Computed values

In₆PAs₅ [P3m1, trigonal], (0001) plane strained biaxially by +2.4% / PET-OMAD-S (machine-learned potential) / lowest optical phonon at the zone centre (negative if imaginary) 28.04 cm⁻¹